beta-Si₃N₄ (0001) surface bearing 6.0 NH₂ and 6.0 NH per nm², etch step (*N)2Si(OH)2 + H2O(g) + NH3(g) → (*N)Si(OH)3 + *NH + NH3(g) (H2O breaking the Si-N back bond, with NH3 as the proton's relay; once the site has reacted with 1 H2O; the site also has a dative bond to *NH2), 1.50 nm² surface cell
functional: r²SCAN+rVV10
remark: other bonds change too; the saddle covers only a later part of the step
net Bader charge on the reacting Si atom at the saddle point: 3.26 e
net Bader charge on the reacting O atom at the saddle point: -1.42 e

clean GaN(101̄0) surface, ordered monolayer of the thiol C6HF5S (R-SH → RS* + H*, R = pentafluorophenyl, H* on a surface anion), 3.04 molecules/nm², 1 per cell
functional: rev-vdW-DF2
remark: not checked against measurements
energy change per molecule on reaction of the gas with the uncoated surface (negative if energy is released): -3.08 eV
area-normalized reaction energy with respect to the uncoated substrate and the vapor (negative values favorable): -9.4 eV/nm²

the reaction O2* → 2 O* on Ir(211) precovered with 1.8 CH2CHCH2 per nm², 1.09 nm² cell
functional: r²SCAN+rVV10//rev-vdW-DF2
remark: the same calculation in rev-vdW-DF2 missed its lab check on clean surfaces' barriers; any barrier to entering the layer is left out; no saddle was found on the path
barrier along the proposed path, relative to the gas-phase reactant: -2.54 eV

amorphous Ga2O3, O atom (bonded to 4 Ga; 2.47 Å from the defect) at an O vacancy with one H 2.9 Å away (charge -1; as H on metal; the missing O was bonded to 3 Ga; the metals nearest to the vacant site are Ga at 1.3 Å, Ga at 1.6 Å, Ga at 2.6 Å, Ga at 3.5 Å and Ga at 3.5 Å)
functional: r²SCAN
remark: such values missed their lab check; a learned potential made the glass; metals trap two of the electrons
nuclear quadrupole coupling constant C_Q of ¹⁷O: -1.80 MHz
quadrupolar asymmetry parameter ηQ: 0.78

TiSi₂ (Fddd), free-standing 1.07 nm thick (001) film, lattice parameters a < b < c, film of 5 atomic layers with ordered chlorine adsorption on the top side (5.1 atoms nm⁻²), conduction along [11̄0] at 300 K, resolved by projection onto atom-centered spheres
functional: r²SCAN
fraction of the ballistic conductance carried by the adsorbed Cl atoms: 1.8 %
G_layer/G_total (ballistic, layer 1 from the top, Ti/Si): 17.9 %
G_layer/G_total (ballistic, layer 2 from the top, Ti/Si): 17.8 %
G_layer/G_total (ballistic, layer 3 from the top, Ti/Si): 17.7 %
G_layer/G_total (ballistic, layer 4 from the top, Ti/Si): 15.2 %
G_layer/G_total (ballistic, layer 5 from the top, Ti/Si): 29.5 %

subsurface interstitial O under the Ru/Si-terminated CsCl-type RuSi(110) surface, weakest-bound of 7 O_ads per cell (9.6 nm⁻²) taken to its lowest-energy O_sub site ≤ 2.15 Å deep, the rest remaining O_ads
functional: r²SCAN+rVV10 on rescaled rev-vdW-DF2 geometries
remark: the same calculation in rev-vdW-DF2 missed its lab check on pure metals; the layer reconstructs the surface, and other reconstructions may be lower; a whole plane shifted sideways, so it may depend on the slab's size; metastable, as a structure with another adatom moved lies lower; reference state: metastable, as a structure with another adatom moved lies lower
E_rel with respect to O_ads: 0.97 eV

zinc-blende GaP (F-43m), O on P's site next to O on P's site, charge -2, C1 symmetry, local vibrational mode: the 4th highest of 5
functional: r²SCAN
remark: the cell may be too small; may lie within the host's longitudinal optical band
vibrational frequency in the harmonic approximation: 406 1/cm

wurtzite AlN (P63mc), Ni on Al's site, charge +1, spin 1, about C3v symmetry, nucleus: N with 4 Al at 1.89 to 1.90 Å, 4.76 Å from the atom with the most spin, mean of 3 alike
functional: DD-PBE0 on HSE06 geometries
remark: may be spin-contaminated
¹⁴N isotropic hyperfine coupling constant: -0.23 MHz
¹⁴N dipolar HFCC A_dip (A∥ = A_iso + 2A_dip): -0.60 MHz
quadrupolar coupling constant CQ for nitrogen-14: 0.43 MHz
atomic spin population (Voronoi partitioning): -0.023 electrons

monoclinic (P21/c) Hf0.5Zr0.5O2 with La on 3.12% of the cation sites and H on 1.56% of the anion sites, stress-free, one quasi-random Zr16Hf15LaO63H cell
functional: r²SCAN
remark: not checked against measurements
mean electronic dielectric constant: 4.71

gaseous YCp2H, name: bis(cyclopentadienyl)hydridoyttrium
functional: ωB97X-D3(BJ)
Hirshfeld charge on Y: 0.54 e
partial charge per Cp ligand (Hirshfeld): -0.13 e
Hirshfeld charge of the lone H atom attached to the central Y atom: -0.28 e

gaseous W(OH)3, name: trihydroxotungsten
functional: binary-encounter-Bethe (BEB) theory on G0W0 levels//ωB97X-D3(BJ)
remark: not checked against measurements; a ground state's spin is unsure
electron-impact ionisation rate coefficient for Maxwellian electrons at kT = 2 eV: 6.4e-16 m³/s
electron-impact ionisation rate coefficient for Maxwellian electrons at kT = 3 eV: 3.8e-15 m³/s
electron-impact ionisation rate coefficient for Maxwellian electrons at kT = 5 eV: 2e-14 m³/s
electron-impact ionisation rate coefficient for Maxwellian electrons at kT = 10 eV: 9e-14 m³/s

Na_i in amorphous Ga₂O₃, q = +1, mean over supercells
functional: DD-PBE0 on r²SCAN geometries
remark: not checked against measurements; a learned potential made the glass
diffusion barrier for 10 Å of travel starting at the global-minimum site: 2.43 eV

I-covered Ge(100) at 4.7 I atoms/nm², starting from the clean p(2×2) buckled-dimer surface, removal of one surface atom as GeI4(g), 1.28 nm² surface cell
functional: HSE06//r²SCAN+rVV10
remark: not checked against measurements; an upper bound
ΔE_removal at the most favorable site found, with any ligands drawn from the surface: 4.53 eV

amorphous In-Ga-Zn oxide (In:Ga:Zn = 2:3:1), O atom (neighbours Ga at 1.83 Å (which has 4 O), Zn at 1.95 Å (4 O), Zn at 1.98 Å (4 O); 2.85 Å from the defect) at an O vacancy with one H 3.9 Å away (charge -1; as H on metal; the missing O was bonded to 1 In, 2 Ga and 1 Zn; the metals nearest to the vacant site are Zn at 1.5 Å, Ga at 1.8 Å, Ga at 2.1 Å, Zn at 2.6 Å and In at 3.6 Å)
functional: r²SCAN ΔSCF
remark: not checked against measurements; a learned potential made the glass; metals trap two of the electrons, and in HSE06 such forms are almost never as stable as charge +1; without the cell's charged background, about 0.2 eV higher per unit of positive charge
ΔBE(O 1s) relative to the O mean in the defect-free film: -0.41 eV

TaN (P6̄2m), sulfur diffusing interstitially, kick-out ground state (S substituting for N, the N ejected), highest-energy transition state for diffusion along [001], 4 Ta and 2 N neighbours of S, both Ta and N atoms pushed off their sites
functional: r²SCAN
smallest ħω of the three localized S modes in a rigid host lattice: 35 meV
second-lowest of the three local vibrational mode energies of S (host atoms fixed): 46 meV
highest vibrational mode energy ħω of S (host atoms fixed): 69 meV

wurtzite BeO, beryllium-site platinum
functional: DD-RSH-CAM
d_min(Pt–O), q = +3: 1.85 angstrom
off-center distance of the Pt dopant, charge state +3: 0.28 angstrom
d_min(Pt–O), q = +2: 1.91 angstrom
off-center distance of the Pt dopant, charge state +2: 0.50 angstrom
d_min(Pt–O), q = +1: 1.96 angstrom
off-center distance of the Pt dopant, charge state +1: 0.29 angstrom

rhombohedral LaAlO₃ (R3̄c), lanthanum-site strontium, charge -1, atom: Al with 6 O at 1.89 to 1.92 Å, 3.3 Å from the defect
functional: r²SCAN ΔSCF
remark: such values missed their lab check, which had only other elements
Al 2p core-level binding energy shift from the defect-free crystal: -0.10 eV
Al 2p BE shift due to initial-state effects, relative to the perfect lattice: -0.10 eV
final-state contribution to the Al 2p core-level shift relative to the perfect crystal: 0.00 eV

OH-covered amorphous HfO₂ (6.7 nm⁻²) at a HCl coverage of 1.7 nm⁻², reaction HCl(g) → HCl(surface, split or whole), 1.20 nm² surface cell
functional: rev-vdW-DF2//r²SCAN+rVV10
remark: not checked against measurements; a rebuilt layer, which a real surface needn't reach; one patch of a glass that a learned potential made
mean differential reaction energy over the range from zero to this coverage: -1.49 eV
mean ΔE_rxn from 0.8 nm⁻² up to this coverage: -1.41 eV

product complex of the gas-phase abstraction SiH(N(CH3)2)3 + F → SiH(N(CH2)(CH3))(N(CH3)2)2 + HF, doublet spin state
functional: ωB97X-D3(BJ)
r_C–H (bond cleaved in the reaction): 1.80 angstrom
Mayer bond order (MBO) of the C–H bond cleaved during the reaction: 0.22
F-H internuclear distance for the bond formed in going from reactants to products: 0.97 angstrom
fluorine-hydrogen bond order from Mayer analysis for the bond that the reaction forms: 0.84

wurtzite AlN with Zn on 8.33% of the cation sites and Ti on 8.33% of the cation sites, (0001) film at -1% biaxial strain, one quasi-random Al40Zn4Ti4N48 cell, uniform polarization reversal through the layered hexagonal structure
functional: HSE06 on r²SCAN+rVV10 geometries
remark: not checked against measurements
ferroelectric switching barrier: 427.6 meV per formula unit

α-cristobalite SiO₂(101) surface with 4.9 single silanol groups per nm², N atom (in CuH3N2; bonded to H, N and Cu) of the adsorbed product of the step O-Cu(hfac)* + N2H4 → O-Cu(NHNH2)* + Hhfac (earlier: Cu(hfac)2 binds at O-H and loses hfac as Hhfac), adsorbed at a surface density of 0.61 × 10¹⁴ per cm²
functional: r²SCAN+rVV10
remark: the product may have lower forms
length of the N–H bond: 1.02 angstrom
nitrogen–nitrogen bond length: 1.34 angstrom
length of the N–Cu bond: 1.80 angstrom
height z (z = 0 at the top heavy atom of the adsorbate-free surface): 1.4 angstrom

the gas-phase dissociative electron attachment e⁻ + In(NH2)(NHtBu)2 → In(NHtBu)2 + NH2⁻
functional: r²SCAN-D4//ωB97X-D3(BJ)
remark: not checked against measurements
0 K thermochemical limit for the reaction: 2.18 eV

MgZn₃Se₄ (P4̄3m), interstitial iron, chemically ordered alloy
functional: HSE06
remark: a lower state may be missing; less sure for a partly filled d or f shell; the host's gap may be too narrow; this method missed its lab check
ε(+/2+) − Ev: 1.30 eV
Ec − ε(+/2+): 1.34 eV

one Nb atom on free-standing monolayer 1T-TiS2 with two S vacancies, one in each face and as close as they can be, where it lands
functional: r²SCAN+rVV10
remark: this method missed its lab check
atom-to-midplane distance of the sheet: 1.99 angstrom

amorphous In-Zn oxide (In:Zn = 1:2), Zn atom (bonded to 4 O; to 5 O without the defect; 2.17 Å from the defect) at an O vacancy (charge 0; the missing O was bonded to 1 In and 3 Zn; nearest metals Zn at 1.6 Å, In at 1.6 Å, Zn at 2.2 Å, Zn at 2.8 Å and In at 3.3 Å)
functional: HSE06 on r²SCAN geometries
remark: such values missed their lab check; a learned potential made the glass; it may ionize in a larger cell
QCC C_Q for Zn-67: -12.7 MHz

gaseous Pt(CO)2(NCMe), name: (acetonitrile)dicarbonylplatinum
functional: r²SCAN-D4//ωB97X-D3(BJ)
remark: not checked against measurements; the ion may have a lower form
AEA to a weakly bound anionic complex of fragments: 1.03 eV

MgO (Fm-3m), Cu on Mg's site, net spin 2 μB at charge +1 and 1 μB at charge 0
functional: r²SCAN + one-dimensional multiphonon theory with HSE06 coupling
remark: from an extrapolated curve; other routes probably dominate; such values missed their lab check badly, and real capture can be far faster
σp(T = 300 K) for direct multiphonon capture of a hole at a defect of charge 0: 2e-19 cm²

BN (F-43m), O on N's site next to Si on B's site, in its lowest form at each charge
functional: DD-r²SCAN
remark: not checked against measurements
V_rel (q = 0): 9.0 Å³
lower bound over defect orientations of the formation energy change per unit tensile biaxial strain in the (001) plane, defect charge 0: -481 meV/%
max. slope of formation energy vs. (001) biaxial tensile strain across orientational variants of the defect, charge 0: -120 meV/%
strain derivative of the defect formation energy for uniaxial stress along [110] (tensile strain positive), charge state 0, minimum over defect orientations: -318 meV/%
dE_f/dε for uniaxial stress ∥ [110] (ε > 0 in tension, q = 0, max. over orientations): 11 meV/%

wurtzite ZnO with Be on 25% of the cation sites, (0001) film at +2% biaxial strain, one quasi-random Zn36Be12O48 cell, lowest unconstrained path found for polarization reversal in 48 formula units
functional: r²SCAN+rVV10
remark: not checked against measurements
ferroelectric switching barrier: 47.6 meV per formula unit

amorphous In-Ga-Zn oxide (In:Ga:Zn = 2:1:2), Zn atom (bonded to 4 O; 3.92 Å from the defect) at interstitial H (charge -1; as a hydroxyl; nearest metals Zn at 2.4 Å, In at 2.5 Å, Zn at 2.6 Å, Zn at 3.0 Å and In at 3.0 Å)
functional: r²SCAN
remark: such values missed their lab check; a learned potential made the glass; it may ionize in a larger cell; metals trap two of the electrons, and in HSE06 such forms are almost never as stable as charge +1; includes a lasting rearrangement of the glass
QCC C_Q for Zn-67: 39.0 MHz
quadrupolar asymmetry parameter ηQ: 0.25

V_O with H and F added, near the amorphous Al₂O₃/amorphous SiO₂ interface, a-Al₂O₃ side of interface 1, d = 0.6 Å
functional: HSE06
remark: one site in one model
total spin magnetisation in charge state 0: 0.00 Bohr magnetons

SnO2 (P42/mnm) with As on 2.08% of the Sn sites (5.7×10²⁰ cm⁻³), periodic array of neutral dopants, at the undoped r2SCAN lattice, no spin-orbit coupling
functional: r²SCAN
remark: the same calculation in HSE06 missed its lab check
calculated band-gap change ΔEg for jellium electron doping of the pure host to the same carrier concentration: -0.003 eV
optical gap widening in a charged cell of the undoped host with as many extra electrons and a uniform positive background: 1.026 eV
optical effective mass of the undoped host with the same number of electrons added in a jellium background: 0.344 m₀
bare free-carrier plasmon energy of the impurity-free host with the same number of added electrons in jellium: 1.52 eV